Calculated properties

Compound	Symmetry	System	Functional	Result
Tb$_7$FeI$_{12}$	R$\bar{3}$	(11$\bar{2}$0) slab	r2SCAN+rVV10	CO adsorption energy with the functional used in this calculation -0.55 eV; CO bond length after adsorption 1.129 Å
Al$_4$RhF$_{15}$	R$\bar{3}$c	(11$\bar{2}$0) slab	r²SCAN	CO adsorption energy with the functional used in this calculation -2.69 eV; CO bond length after adsorption 1.126 Å
NiSc$_7$I$_{12}$	R$\bar{3}$	(11$\bar{2}$0) slab	r2SCAN+rVV10	CO adsorption energy with the functional used in this calculation -0.74 eV; CO bond length after adsorption 1.128 Å
RhSnF$_7$	C222$_1$	(110) slab	r²SCAN	CO adsorption energy with the functional used in this calculation -2.55 eV; CO bond length after adsorption 1.127 Å
Ac$_2$MgHfTe$_6$	P2$_1$/c	(11$\bar{2}$) slab, slab: large	r2SCAN+rVV10	CO adsorption energy with the functional used in this calculation -1.02 eV
LuInF$_6$	Pmn2$_1$	(100) slab	r²SCAN	CO adsorption energy with the functional used in this calculation -0.36 eV